AgNiIrF6 [P-31c] | r2SCAN+U | shear elastic modulus: 15.9 GPa | Young's modulus E: 43.6 GPa | ν: 0.37 | volumetric mass density: 6.15 g/cc | bulk modulus B: 50.7 GPa | universal anisotropic index: 0.80